First-principles data

RuCp2 adsorbed on bare amorphous HfO2, associative (non-dissociative) adsorption at 0.84 nm⁻² by r²SCAN+rVV10 (remark: one small patch, and a learned potential made the glass) → shortest bond from adsorbate C to surface Hf 2.66 Å, largest change in C-C bond length on adsorption 0.031 Å, largest change in Ru-C bond length on adsorption -0.020 Å